Computed values

MgZnTe2 in R3m, (11-20) surface, 4.4 Å film by PBE0@PBE → theoretical band gap Eg 4.1 eV
hcp Pd(10-10) surface, 11.8 Å thick film by DFT (PBEsol) → E_surf 1.7 J/m2; vs experiment: Pd (fcc, Fm-3m): mean surface energy = 2.1 J/m²
SnGe3O4, sheet by PET-OMAD-S (machine-learned potential) (remark: doubtful: it relaxed to a cell whose proportions differ from the given one's by over 8%) → alloy formation energy referenced to the corresponding SnO and GeO sheets -0.759 meV atom⁻¹
karrooite (Ti2MgO5) in Cmcm, (001) facet, 15.0 Å thick film by DFT (r2SCAN) → average nearest-neighbor distance ⟨dNN⟩ 1.860 Å, height difference between the highest and lowest nuclei in the film 13.95 Å, minimum nearest-neighbour distance 1.682 Å
Si2CGe(11-20) surface in P3m1, 3.5 Å thick film by optB88-vdW → valence band maximum below the vacuum level 4.7 eV
AlInPAs(11-20) surface in R3m, 6.2 Å thick film by HSE06@PBE → theoretical smallest direct gap 1.142 eV
L10 PtNi by DFT (PBE) (remark: doubtful: the cell and its end members may not have kept one structure) → mixing enthalpy (reference states: Pt and Ni, both in space group Fm-3m) -96.71 meV atom⁻¹
Zr2CS MAX phase(11-20) surface, 8.6 Å thick film by DFT (PBE) → average nearest-neighbor distance ⟨dNN⟩ 2.335 Å, height difference between the highest and lowest nuclei in the film 7.273 Å, minimum nearest-neighbour distance 2.223 Å